Computed values

crystal & symmetry & case & method & remark & result \\
\hline
HfSc$_2$O$_4$ & No. 65 & - & DFT-r2SCAN & - & lowest optical phonon at the zone centre (negative if imaginary) 121.1 cm⁻¹ \\
PtMo$_2$Ti$_3$ & No. 123 & - & DFT-HSE06 & - & lowest optical phonon at the zone centre (negative if imaginary) 59.75 cm⁻¹ \\
full-Heusler SnCo$_2$Mn & - & (001) plane strained biaxially by -3% & DFT-HSE06 & doubtful & lowest optical phonon at the zone centre (negative if imaginary) 149.9 cm⁻¹ \\
ordered InTe$_{0.5}$Se$_{0.5}$ & No. 8 & uniaxial [010] strain of +1% & rVV10 & doubtful: it relaxed to a cell whose proportions differ from the given one's by over 8% & lowest optical phonon at the zone centre (negative if imaginary) 47.57 cm⁻¹ \\
CdSn$_4$S$_3$Se$_2$ & No. 107 & lattice parameters set to Pb$_4$CdS$_3$Se$_2$ values & DFT-r2SCAN & - & lowest optical phonon at the zone centre (negative if imaginary) -129.6 cm⁻¹ \\
HfAuCu4 & F-43m & at 4 GPa & DFT-r2SCAN & - & lowest optical phonon at the zone centre (negative if imaginary) 109.0 cm⁻¹ \\
Cd$_4$PbSe$_5$ & No. 82 & - & DFT-HSE06 & - & lowest optical phonon at the zone centre (negative if imaginary) 43.81 cm⁻¹ \\
Cu$_2$CoCa & No. 160 & - & PET-OMat-S (machine-learned potential) & - & lowest optical phonon at the zone centre (negative if imaginary) 88.79 cm⁻¹ \\
Ag$_2$Mg$_2$Ca & No. 139 & (100) plane strained biaxially by -1% & DFT-PBEsol & - & lowest optical phonon at the zone centre (negative if imaginary) 82.21 cm⁻¹ \\
Pd$_2$Pt & No. 63 & uniaxial [001] strain of -3% & EAM (force field) & - & lowest optical phonon at the zone centre (negative if imaginary) 93.25 cm⁻¹ \\
fergusonite lutetium orthoniobate & - & - & DFT-r2SCAN & - & lowest optical phonon at the zone centre (negative if imaginary) 113.5 cm⁻¹; mean electronic relative permittivity 4.621; long-wavelength refractive index (mean over directions) 2.150 \\
ordered BeS$_{0.5}$Se$_{0.5}$ & No. 115 & under an applied pressure of 4.5 GPa & DFT-PBEsol & - & lowest optical phonon at the zone centre (negative if imaginary) 177.6 cm⁻¹ \\